Calculated properties

Within PBEsol+DMFT, Sc$_{2}$MoGa$_{5}$ (No. 107) is found to have a theoretical E$_{gap}$ of 0.0 eV.
V$_{6}$PtNi (No. 200) was studied in r2SCAN meta-GGA, where its lattice parameter a equals 4.715 Å.
ZrRh8Sb2 (Immm) was studied in r2SCAN meta-GGA, where its lattice parameter a equals 4.028 Å, its lattice constant b equals 7.167 Å, its length of lattice vector c equals 12.23 Å, its D$_{calc}$ equals 10.89 g/cc, its mean distance to the closest neighbouring atom equals 2.668 Å and its minimum nearest-neighbour distance equals 2.647 Å.
Within HSE06 hybrid DFT, Cs$_{3}$RhF$_{6}$ (No. 148) is found to have a theoretical largest spacing between adjacent energy levels near the Fermi level of 4.693 eV and a theoretical HOMO-LUMO gap of 4.693 eV.
Bi-site Sn in Pt$_{9}$In$_{2}$Bi (No. 123) (sublattice concentration 1/4) was studied in r2SCAN meta-GGA, where its lattice parameter a equals 4.039 Å, its length of lattice vector c equals 12.15 Å, its mean dopant-site bond length (CN = 12) equals 2.853 Å and its ΔV/V (per-atom volumes) equals -0.633 %.
MoIrSi (No. 62) was studied in HSE06 hybrid DFT, where its electronic density of states near the Fermi level (within about 0.4 eV) equals 0.373 states/eV per atom.
Within r2SCAN meta-GGA, MnFeCo3PtNi2 (P2/m) is found to have a mean atomic volume of 12 A^3/atom.
Within HSE06 hybrid DFT, Ru substituting for Rh (site 1 of 3) in Sr2LaRh4Sb3 (C222) (1 in 12) is found to have a substitution energy E$_{sub}$ of 0.7 eV.
Within r2SCAN meta-GGA, RhNi$_{3}$(111) surface (No. 221) (8.2 Å thin film) (remark: doubtful: it includes the strain energy of another functional's geometry) is found to have an E$_{surf}$ of 2.0 J/m².
Mg-site Sn in SrMgCu$_{2}$Si$_{2}$ (No. 164) (sublattice concentration 1/4) was studied in TM (remark: doubtful: it includes the strain energy of another functional's geometry), where its substitution energy E$_{sub}$ equals 1.1 eV.
A two-dimensional structure of GaTeSiAs (No. 156) (layer count 3) was studied in rev-vdW-DF2, where its cleavage energy equals 0.3 J/m².
Within HSE06 hybrid DFT, Mg$_{2}$STe(110) surface (No. 122) (6.4 Å thin film) is found to have an ionization potential of 6.2 eV.
Within OFR2, Si-site W (4-fold site) in benitoite-type BaSi$_{4}$O$_{9}$ (sublattice concentration 1/8) (remark: doubtful: it includes the strain energy of another functional's geometry) is found to have a substitution energy E$_{sub}$ of 5.0 eV.
Within DFT (PBEsol), Pd substituting for Ir (site 1 of 2) in Y2Ir4RhB4 (Fmmm) (1 in 12) is found to have an electronic density of states near the Fermi level (within about 0.4 eV) of 0.317 states/eV per atom.
Within DFT (PBEsol), La$_{4}$Sn$_{2}$O(100) surface (No. 139) (12.1 Å thin film) is found to have an electronic density of states near the Fermi level (within about 0.2 eV) of 1.125 states/eV per atom.
The (110) surface of MnAgAl2 (P4/mmm) (9.8 Å film) was studied in HSE06 hybrid DFT, where its magnetic moment equals 0.9 μ_B/atom.
Within PET-OMat-S (machine-learned potential), the (110) surface of B2 ScAg (Pm-3m) (14.4 Å film) is found to have an E$_{surf}$ of 1.0 J/m².
Within AM05, Rh$_{2}$Pt(100) surface (No. 62) (10.8 Å thin film) is found to have an electronic density of states near the Fermi level (within about 0.2 eV) of 1.810 states/eV per atom.
Within r2SCAN meta-GGA, Ga$_{8}$As$_{3}$PSb$_{4}$ (No. 166) is found to have a D$_{calc}$ of 6.439 g/cc, a mean distance to the closest neighbouring atom of 2.678 Å, a lattice parameter a of 7.600 Å, a length of lattice vector c of 20.11 Å, a mean bond length at the P site for 6-fold coordination of 2.576 Å and a mean bond length at the As site for 6-fold coordination of 2.639 Å.
Within DFT (PBEsol), Li$_{2}$NiIn(110) surface (No. 216) (4.3 Å thin film) is found to have an electronic density of states near the Fermi level (within about 0.2 eV) of 0.461 states/eV per atom.
Within DFT (PBEsol), RbAg$_{3}$Se$_{2}$(110) surface (No. 12) (8.3 Å thin film) is found to have an electron affinity (EA) of 2.9 eV.
Within DFT-LDA, AgCu$_{6}$(100) surface (No. 71) (5.3 Å thin film) (remark: doubtful: it includes the strain energy of another functional's geometry) is found to have an E$_{surf}$ of 2.3 J/m².
Hf$_{2}$AlGe$_{4}$ (No. 115) was studied in r²SCAN-L, where its electronic density of states near the Fermi level (within about 0.4 eV) equals 0.284 states/eV per atom.
Within HSE06 hybrid DFT, Cd substituting for In (3-fold site) in In2S (R-3m) (1 in 16) (remark: doubtful: it includes the strain energy of another functional's geometry) is found to have a substitution energy E$_{sub}$ of -0.3 eV.
Within DFT-LDA, Au-site Pt (site 3 of 4) in Pd$_{3}$Au$_{7}$ (No. 12) (2.86% Pt-doped) is found to have an electronic density of states near the Fermi level (within about 0.4 eV) of 0.450 states/eV per atom.
Cu3SbS4 (Pmn21) was studied in GAM, where its electronic density of states near the Fermi level (within about 0.4 eV) equals 0.217 states/eV per atom.
Within DFT (PBEsol), V$_{3}$C(010) surface (No. 62) (9.8 Å thin film) is found to have an E$_{surf}$ of 3.5 J/m².
Within r2SCAN meta-GGA, ZrRuIrAl(110) surface (No. 216) (8.8 Å thin film) is found to have a mean distance to the closest neighbouring atom of 2.651 Å, a film thickness measured between the outermost atomic centers of 6.878 Å and a minimum nearest-neighbour distance of 2.600 Å.
A (100) slab of Fe$_{4}$Pd$_{4}$Ni$_{5}$ (approximately 9 Å thick, indexed in the ordered unit cell, with Pt on the outermost Fe sites) was studied in HISS, where its theoretical E$_{gap}$ equals 0.0 eV.
Within DFT (PBEsol), Hf$_{3}$N(11$\bar{2}$0) surface (No. 182) (8.3 Å thin film) is found to have a theoretical E$_{gap}$ of 0.0 eV.
Within DFT-LDA, the neutral Au vacancy (site 1 of 3) in Sr$_{2}$Au$_{4}$AgSn$_{3}$ (No. 115) (30-atom simulation cell, with respect to the elemental phases) (remark: doubtful: it includes the strain energy of another functional's geometry) is found to have a defect formation enthalpy ΔH$_{f}$ of 1.0 eV.
Within mBEEF, the (11-20) surface of MgCdTe2 (R3m) (6.9 Å film) is found to have an electron affinity (EA) of 3.5 eV.